Computed values

With r²SCAN+rVV10, we obtain for HF adsorbed on bare Rh(111) (coverage 1.01 per nm², intact) a closest bonding distance of adsorbate F to surface Rh of 2.56 Å and a largest F-H bond length change upon adsorption of 0.017 Å.